Computed values

Task: estimate the DFT (PBEsol) result for tetragonal HfAsP [P4/nmm].
Answer: electronic density of states near the Fermi level (within about 0.4 eV) 0.325 states/eV per atom

Task: estimate the r2SCAN meta-GGA result for a (010)-oriented monoclinic AlInBSb3 surface [Cm] (d_slab = 8.3 Å).
Answer: ⟨d_NN⟩ 2.434 Å, z_max − z_min of the slab's atomic positions 6.999 Å and smallest interatomic separation 2.252 Å

Task: estimate the DFT-LDA result for orthorhombic Ni2LaSbC [Cmcm] (remark: doubtful: it includes the strain energy of another functional's geometry).
Answer: formation enthalpy -0.34 eV atom⁻¹

Q: What does PET-OMAD-S (machine-learned potential) give for substitutional Pt on the Ir site (Pt_Ir) in A15 IrCr3 (1 in every 8 substituted)?
A: The substitution energy is 0.12 eV.

Q: What does vdW-DF3-opt2 give for a (11-20)-oriented delafossite CuScO2 surface [R-3m] (d_slab = 6.4 Å)?
A: The electron affinity is 2.49 eV.

Task: estimate the r2SCAN meta-GGA result for substitutional Nb on the Ta site (Nb_Ta) in tetragonal PtTa2 [I4/mcm] (1 in every 16 substituted).
Answer: electronic density of states near the Fermi level (within about 0.4 eV) 0.694 states/eV per atom

Q: What does HSE06 hybrid DFT give for a (11-20)-oriented rhombohedral AlCdSbS surface [R3m] (d_slab = 10.6 Å)?
A: The ⟨d_NN⟩ is 2.429 Å, the z_max − z_min of the slab's atomic positions is 9.310 Å and the smallest interatomic separation is 2.210 Å.

Task: estimate the HSE06 hybrid DFT result for the (11-20) surface of ZrAgAl [P-6m2] (6.7 Å film).
Answer: electronic density of states near the Fermi level (within about 0.2 eV) 0.560 states/eV per atom

Q: What does HSE03 give for MnWN2 [P63/mmc]?
A: The largest local spin magnetic moment μ_spin is 4.066 Bohr magnetons.

Q: What does DFT-LDA give for a (10-11)-oriented rhombohedral Sn4Co3 surface [R-3m] (d_slab = 10.3 Å)?
A: The electronic density of states near the Fermi level (within about 0.2 eV) is 0.976 states/eV per atom.

Q: What does r2SCAN meta-GGA give for a (100)-oriented tetragonal AlNiCoRu surface [I-4m2] (d_slab = 3.6 Å)?
A: The theoretical bandgap energy is 0.00 eV.

Q: What does PET-OMat-S (machine-learned potential) give for a neutral vacant Ca site (Va_Ca) (16-fold site) in rhombohedral Ni7Pt2Ca3 [R-3m] (36-site supercell, all Δμ = 0 relative to the elemental phases)?
A: The formation energy is 2.56 eV.

Task: estimate the r2SCAN meta-GGA result for substitutional O on the N site (O_N) (3-fold site) in orthorhombic SrN6 [Fddd] (1 in every 36 substituted).
Answer: theoretical widest gap in the density of states around E_F 1.808 eV and theoretical energy of the lowest unoccupied state relative to the highest occupied state 1.808 eV

Task: estimate the optB88-vdW result for a (100)-oriented tetragonal Y2CaAs2 surface [P4/mbm] (d_slab = 3.9 Å) (remark: doubtful).
Answer: workfunction 2.61 eV

Task: estimate the HSE06 hybrid DFT result for Hf2NiSi3 [Fmmm].
Answer: electronic density of states near the Fermi level (within about 0.4 eV) 0.193 states/eV per atom

Q: What does r2SCAN meta-GGA give for a (110)-oriented cubic ZnCuPtTa surface [F-43m] (d_slab = 13.0 Å)?
A: The workfunction is 4.63 eV.